Computed values

Task: estimate the r2SCAN+U result for Sr2NiIrO6 (Fm-3m).
Answer: shortest Ir–O bond length 1.92 Å, shortest Ni–O bond length 2.02 Å and shortest Sr–O bond length 2.78 Å

Task: estimate the r²SCAN result for IrMgNaO4 (Imma, #74).
Answer: shortest Ir–O bond length 1.91 Å, shortest Mg–O bond length 2.09 Å and shortest Na–O bond length 2.18 Å

Task: estimate the r²SCAN result for IrNiCo (Imm2, #44).
Answer: shortest Ni–Ir bond length 2.55 Å and shortest Co–Ir bond length 2.56 Å

Q: What does r2SCAN+U give for FeAgLaCaO6 (P1, #1)?
A: The shortest Fe–O bond length is 1.82 Å, the shortest Ag–O bond length is 2.01 Å, the shortest Ca–O bond length is 2.31 Å and the shortest La–O bond length is 2.39 Å.